First-principles data

compound; symmetry; system; theory; result
C54 TiSi2; Fddd; +1% biaxial strain in the (001) plane; DFT-PBEsol; "longest Si–X distance (X = first-shell neighbor) 2.793 Å; ε⊥ (normal to the (001) plane) -0.235 %"
ordered Sn₀.₂₅Si₀.₇₅; Fmm2; -; DFT-r2SCAN; longest Si–X distance (X = first-shell neighbor) 2.627 Å